Computed values

1. trigonal AlCo₂Si₂ (#164), Pd-on-Al substitution (PdAl), substitution level 1/6: r2SCAN+rVV10 (remark: doubtful) substitutional energy 1.92 eV
2. trigonal Ti₂CF₂ (#164): HSE06+D3(BJ) calculated E_gap 0.00 eV
3. cubic H₈N₂ClF (#216): hybrid DFT (HSE06) E_form -0.75 eV/atom
4. tetragonal Cu₂AgSbTe₄ (#121), As-on-Te substitution (AsTe), substitution level 1/20: DFT (r2SCAN) DOS near EF (about ±0.4 eV) 0.327 states/eV per atom
5. rhombohedral Mo₄NbTa₂Ti (#166), neutral Ti-on-Ta antisite defect (TiTa), 32-atom supercell, referenced to the pure elements: hybrid DFT (HSE06) (remark: doubtful: it includes the strain energy of another functional's geometry) formation energy 0.61 eV
6. orthorhombic AuTlThSeS₂ (#63): WC hole eff. mass (directional harmonic avg.) 0.708 m₀
7. Fe4Pd3Ni (C2/m): DFT (PBEsol) (remark: without LO-TO splitting) ω_max(Γ) 278 1/cm
8. LiMgBN2 (I-4m2), (100) surface, 11.3 Å film: DFT (r2SCAN) E_surf 0.78 J/m²
9. Cs2AgIrCl6 (Fm-3m): hybrid DFT (HSE06) E_form -1.27 eV/atom
10. orthorhombic Ni₄Pt₃Fe (#71): SevenNet-0 (machine-learned potential) lowest zone-center optical phonon frequency (negative if imaginary) 68.05 1/cm
11. cubic GaRhRuZr (#216): rVV10 DOS near EF (about ±0.2 eV) 0.101 states/eV per atom
12. tetragonal Ru₂TaTi₃(110) (#123), 4.3 Å thick film: SOGGA vacuum work function 4.19 eV